Computed values

compound  system  theory  remark  result
amorphous GaZnO_x (Ga/Zn = 5/1)  O atom (bonded to 2 Ga and 1 Zn; 2.76 Å from the defect) at interstitial H (charge +1; as a hydroxyl; nearest metals Ga at 2.4 Å, Zn at 2.4 Å, Ga at 2.6 Å, Ga at 3.1 Å and Ga at 3.2 Å)  LAK on r2SCAN geometries  such values missed their lab check; a learned potential made the glass; the sign means little, as η is near 1  C_Q (e²qQ/h) of ¹⁷O 5.01 MHz
a-InGaZnO (In:Ga:Zn = 2:2:1)  O atom (bonded to 2 In, 1 Ga and 1 Zn; 3.49 Å from the defect) at interstitial H (charge +1; as a hydroxyl; nearest metals In at 2.3 Å, Ga at 2.6 Å, In at 2.6 Å, In at 2.7 Å and Ga at 2.9 Å)  DFT (r2SCAN)  such values missed their lab check; a learned potential made the glass; the sign means little, as η is near 1  C_Q (e²qQ/h) of ¹⁷O 1.85 MHz; electric field gradient asymmetry parameter 0.93
amorphous Ga2O3  O atom (bonded to 3 Ga; 3.02 Å from the defect) at an O vacancy holding one H (charge -1; as H on metal; the missing O was bonded to 3 Ga; nearest metals Ga at 1.7 Å, Ga at 1.9 Å, Ga at 2.3 Å, Ga at 3.4 Å and Ga at 3.6 Å)  HSE06 on r2SCAN geometries  such values missed their lab check; a learned potential made the glass; metals trap two of the electrons, and in HSE06 such forms are almost never as stable as charge +1  C_Q (e²qQ/h) of ¹⁷O 6.39 MHz
a-InGaZnO (In:Ga:Zn = 5:1:6)  O atom (bonded to 3 In at 2.09 to 2.10 Å), pristine structure from quench run 3  HSE06 on r2SCAN geometries  such values missed their lab check; a learned potential made the glass  C_Q (e²qQ/h) of ¹⁷O 5.00 MHz
amorphous InGaZnO$_{4}$ (a-InGaZnO$_{4}$)  O atom (bonded to 1 In, 2 Ga and 1 Zn at 1.92 to 2.08 Å), pristine structure from quench run 6  LAK on r2SCAN geometries  such values missed their lab check; a learned potential made the glass  C_Q (e²qQ/h) of ¹⁷O 1.10 MHz
a-InGaZnO (In:Ga:Zn = 10:1:1)  O atom (bonded to 3 In; 3.35 Å from the defect) at interstitial H (charge +1; as a hydroxyl; nearest metals In at 2.6 Å, In at 2.7 Å, In at 2.7 Å, Ga at 2.9 Å and In at 3.0 Å)  DFT (r2SCAN)  such values missed their lab check; a learned potential made the glass  C_Q (e²qQ/h) of ¹⁷O 5.91 MHz; electric field gradient asymmetry parameter 0.51
amorphous In-Ga-Zn oxide (In:Ga:Zn = 1:1:2)  O atom (bonded to 1 In and 2 Ga; 3.17 Å from the defect) at interstitial H (charge +1; as a hydroxyl; nearest metals In at 2.5 Å, Zn at 2.5 Å, In at 2.7 Å, In at 2.7 Å and Zn at 2.7 Å)  HSE06 on r2SCAN geometries  such values missed their lab check; a learned potential made the glass  C_Q (e²qQ/h) of ¹⁷O 5.75 MHz
a-InGaZnO (In:Ga:Zn = 3:1:1)  O atom (bonded to 4 Zn at 1.96 to 2.05 Å), pristine structure from quench run 4  LAK on r2SCAN geometries  such values missed their lab check; a learned potential made the glass  C_Q (e²qQ/h) of ¹⁷O -0.74 MHz
amorphous GaZnO_x (Ga/Zn = 1/5)  O atom (bonded to 4 Zn; 3.65 Å from the defect) at interstitial H (charge -1; as a hydroxyl; nearest metals Zn at 2.5 Å, Zn at 2.5 Å, Zn at 2.6 Å, Zn at 2.6 Å and Zn at 3.1 Å)  HSE06 on r2SCAN geometries  such values missed their lab check; a learned potential made the glass; metals trap two of the electrons, and in HSE06 such forms are almost never as stable as charge +1; includes a lasting rearrangement of the glass  C_Q (e²qQ/h) of ¹⁷O 1.88 MHz
amorphous In$_{2}$O$_{3}$ (a-In$_{2}$O$_{3}$)  O atom (bonded to 3 In at 2.03 to 2.09 Å), pristine structure from quench run 3  r2SCAN with semicore states  such values missed their lab check; a learned potential made the glass  C_Q (e²qQ/h) of ¹⁷O 5.87 MHz
amorphous InGaO_x (In/Ga = 2/1)  O atom (bonded to 1 In and 2 Ga at 1.87 to 2.17 Å), pristine structure from quench run 2  DFT (r2SCAN)  such values missed their lab check; a learned potential made the glass; the sign means little, as η is near 1  C_Q (e²qQ/h) of ¹⁷O -4.50 MHz; electric field gradient asymmetry parameter 0.96
a-InGaZnO (In:Ga:Zn = 1:1:4)  O atom (bonded to 1 In, 1 Ga and 1 Zn; to 1 In and 3 Zn without the defect; 2.09 Å from the defect) at an O vacancy (charge +2; the missing O was bonded to 1 Ga and 3 Zn; nearest metals Zn at 1.8 Å, Zn at 2.3 Å, Zn at 2.3 Å, Ga at 2.3 Å and Ga at 3.2 Å)  DFT (r2SCAN)  such values missed their lab check; a learned potential made the glass; includes a lasting rearrangement of the glass  C_Q (e²qQ/h) of ¹⁷O 3.51 MHz; electric field gradient asymmetry parameter 0.53
a-InGaZnO (In:Ga:Zn = 2:1:3)  O atom (bonded to 3 In and 1 Zn; 3.05 Å from the defect) at interstitial H (charge -1; as a hydroxyl; nearest metals Zn at 2.3 Å, Zn at 2.4 Å, Zn at 2.5 Å, In at 2.5 Å and Zn at 2.7 Å)  DFT (r2SCAN)  such values missed their lab check; a learned potential made the glass; it may ionize in a larger cell; metals trap two of the electrons, and in HSE06 such forms are almost never as stable as charge +1; includes a lasting rearrangement of the glass  C_Q (e²qQ/h) of ¹⁷O 2.00 MHz; electric field gradient asymmetry parameter 0.54
a-InGaZnO (In:Ga:Zn = 2:1:1)  O atom (neighbours Zn at 1.89 Å (which has 5 O), Zn at 2.06 Å (5 O), In at 2.14 Å (5 O), In at 2.47 Å (5 O); 2.85 Å from the defect) at interstitial H (charge -1; as H on metal; nearest metals In at 1.8 Å, In at 1.9 Å, Ga at 2.8 Å, In at 3.4 Å and Ga at 3.5 Å)  LAK on r2SCAN geometries  such values missed their lab check; a learned potential made the glass; usually not the lowest form at this charge  C_Q (e²qQ/h) of ¹⁷O 2.08 MHz; electric field gradient asymmetry parameter 0.32
amorphous In-Zn oxide (In:Zn = 1:2)  O atom (bonded to 3 Zn; 3.24 Å from the defect) at an O vacancy holding two H (charge +2; as one H on metal and a hydroxyl; the missing O was bonded to 2 In and 2 Zn; nearest metals Zn at 2.0 Å, In at 2.1 Å, In at 2.6 Å, Zn at 3.0 Å and Zn at 3.0 Å)  HSE06 on r2SCAN geometries  such values missed their lab check; a learned potential made the glass  C_Q (e²qQ/h) of ¹⁷O 4.76 MHz
amorphous InZnO_x (In/Zn = 1/1)  O atom (bonded to 3 In and 1 Zn; 2.83 Å from the defect) at an O vacancy (charge +2; the missing O was bonded to 2 In and 2 Zn; nearest metals Zn at 2.3 Å, In at 2.5 Å, In at 2.7 Å, Zn at 3.1 Å and Zn at 3.2 Å)  HSE06 on r2SCAN geometries  such values missed their lab check; a learned potential made the glass  C_Q (e²qQ/h) of ¹⁷O 2.36 MHz